Within optB86b-vdW, SiTe in #186 is found to have a volume of 25.6 Å³/atom.
Within r²SCAN, wurtzite Ge0.5Si0.5 is found to have a volume of 21.3 Å³/atom.
Within r²SCAN, AgPd3Hf4Ti8S24 in P-31m is found to have a volume of 19.5 Å³/atom.
TaO(AsO4) in Pnma was studied in r²SCAN, where its volume equals 15.8 Å³/atom.
Within PBE0, cesium yttrium iodide (Cs3YI6) in #14 is found to have a volume of 55.0 Å³/atom.
Within r2SCAN+rVV10, Cu2Ca3O4Cl2 in #139 is found to have a volume of 14.1 Å³/atom.
Within r²SCAN, yttrium iridium germanide (Y3IrGe2) in #63 is found to have a volume of 22.4 Å³/atom.
Within r²SCAN, nickel tantalum oxide (Ni5Ta3O12) in #148 is found to have a volume of 10.7 Å³/atom.
Within r²SCAN, the Ni-Pt compound NiPt in #156 is found to have a volume of 13.4 Å³/atom.
Within r²SCAN, Ga4Zn4BaCs2Sb8O32 in #3 is found to have a volume of 12.8 Å³/atom.
Within B3LYP, IrPt7O15F in #145 is found to have a volume of 10.2 Å³/atom.
strontium gallium oxide (Sr3Ga2O6) in #139 was studied in r²SCAN, where its volume equals 13.6 Å³/atom.